CdHgZnS3 (space group P3m1)
functional: DFT-LDA
elastic modulus C13: 63.87 GPa
elastic modulus C33: 127.5 GPa
elastic modulus C44: 11.84 GPa
Poisson's ratio from the Hill-averaged bulk and shear moduli: 0.407
polycrystalline longitudinal elastic wave velocity v_l: 4.120 km/s
polycrystalline transverse sound velocity: 1.628 km/s

ordered Hg₀.₂₅Cd₀.₇₅S (space group R3m)
functional: GGA-PBEsol
elastic modulus C13: 44.12 GPa
elastic modulus C33: 95.03 GPa
elastic modulus C44: 14.75 GPa
Poisson's ratio from the Hill-averaged bulk and shear moduli: 0.372
polycrystalline longitudinal elastic wave velocity v_l: 3.900 km/s
polycrystalline transverse sound velocity: 1.758 km/s

ordered Sr₀.₈Ba₀.₂S (space group I4/mmm)
functional: WC
elastic modulus C13: 18.08 GPa
elastic modulus C33: 125.5 GPa
elastic modulus C44: 23.75 GPa
Poisson's ratio from the Hill-averaged bulk and shear moduli: 0.246
polycrystalline longitudinal elastic wave velocity v_l: 5.034 km/s
polycrystalline transverse sound velocity: 2.922 km/s

Co₂Lu₃Zn (space group P4/mmm), on the lattice of Y3Co2Zn
functional: r²SCAN
elastic modulus C13: 30.28 GPa
elastic modulus C33: 85.64 GPa
elastic modulus C44: 42.03 GPa
largest on-site spin moment: 1.460 μ_B
Poisson's ratio from the Hill-averaged bulk and shear moduli: 0.197
polycrystalline longitudinal elastic wave velocity v_l: 3.353 km/s

InAlPBi (space group P3m1)
functional: r²SCAN
elastic modulus C13: 30.64 GPa
elastic modulus C33: 111.5 GPa
elastic modulus C44: 17.94 GPa
Poisson's ratio from the Hill-averaged bulk and shear moduli: 0.318
polycrystalline longitudinal elastic wave velocity v_l: 3.769 km/s
polycrystalline transverse sound velocity: 1.947 km/s

BMnW (space group P4/mbm)
functional: GGA-PBEsol
elastic modulus C13: 196.8 GPa
elastic modulus C33: 519.1 GPa
elastic modulus C44: 186.6 GPa
Poisson's ratio from the Hill-averaged bulk and shear moduli: 0.265
polycrystalline longitudinal elastic wave velocity v_l: 6.343 km/s
polycrystalline transverse sound velocity: 3.586 km/s

SrAuO2 (space group R-3m)
functional: GGA-PBEsol
elastic modulus C13: 57.62 GPa
elastic modulus C33: 139.2 GPa
elastic modulus C44: 8.12 GPa
Poisson's ratio from the Hill-averaged bulk and shear moduli: 0.392
polycrystalline longitudinal elastic wave velocity v_l: 3.463 km/s
polycrystalline transverse sound velocity: 1.460 km/s

CaCu₂Ga (space group R3̄m)
functional: r²SCAN
elastic modulus C13: 17.74 GPa
elastic modulus C33: 90.03 GPa
elastic modulus C44: 15.49 GPa
Poisson's ratio from the Hill-averaged bulk and shear moduli: 0.277
polycrystalline longitudinal elastic wave velocity v_l: 4.553 km/s
polycrystalline transverse sound velocity: 2.528 km/s

Al₃Ga₂InSb₆ (space group R3)
functional: r²SCAN
elastic modulus C13: 23.39 GPa
elastic modulus C33: 113.5 GPa
elastic modulus C44: 24.90 GPa
Poisson's ratio from the Hill-averaged bulk and shear moduli: 0.255
Vickers hardness predicted by an empirical model: 4.652 GPa
polycrystalline longitudinal elastic wave velocity v_l: 4.380 km/s

NbSbTi (space group I4mm)
functional: r²SCAN
elastic modulus C13: 87.68 GPa
elastic modulus C33: 312.8 GPa
elastic modulus C44: 79.58 GPa
Poisson's ratio from the Hill-averaged bulk and shear moduli: 0.263
polycrystalline longitudinal elastic wave velocity v_l: 5.718 km/s
polycrystalline transverse sound velocity: 3.245 km/s

Li2PbGeSe4 (space group I-42m)
functional: GGA-PBEsol
elastic modulus C13: 30.08 GPa
elastic modulus C33: 46.96 GPa
elastic modulus C44: 18.23 GPa
Poisson's ratio from the Hill-averaged bulk and shear moduli: 0.311
polycrystalline longitudinal elastic wave velocity v_l: 3.391 km/s
polycrystalline transverse sound velocity: 1.777 km/s

BaTaP2 (space group R-3m)
functional: GGA-PBEsol
elastic modulus C13: 69.89 GPa
elastic modulus C33: 178.5 GPa
elastic modulus C44: 82.82 GPa
Poisson's ratio from the Hill-averaged bulk and shear moduli: 0.261
polycrystalline longitudinal elastic wave velocity v_l: 4.717 km/s
polycrystalline transverse sound velocity: 2.683 km/s

LiAgC2 (space group P-6m2)
functional: GGA-PBEsol
elastic modulus C13: 3.09 GPa
elastic modulus C33: 450.4 GPa
elastic modulus C44: 2.86 GPa
Poisson's ratio from the Hill-averaged bulk and shear moduli: 0.306

Ag₃Pt (space group I4/mmm), on the lattice of PtZn3
functional: r²SCAN
elastic modulus C13: 283.7 GPa
elastic modulus C33: 391.3 GPa
elastic modulus C44: 107.6 GPa
Poisson's ratio from the Hill-averaged bulk and shear moduli: 0.400

AuPdV₂ (space group P4/mmm)
functional: HSEsol
elastic modulus C13: 153.6 GPa
elastic modulus C33: 365.3 GPa
elastic modulus C44: 135.0 GPa
Poisson's ratio from the Hill-averaged bulk and shear moduli: 0.296
polycrystalline longitudinal elastic wave velocity v_l: 5.574 km/s
polycrystalline transverse sound velocity: 3.001 km/s

BrCa₃Cl₂Sb (space group P4/mmm)
functional: BEEF-vdW
elastic modulus C13: 11.01 GPa
elastic modulus C33: 74.20 GPa
elastic modulus C44: 15.76 GPa
Poisson's ratio from the Hill-averaged bulk and shear moduli: 0.229
polycrystalline longitudinal elastic wave velocity v_l: 4.475 km/s
polycrystalline transverse sound velocity: 2.652 km/s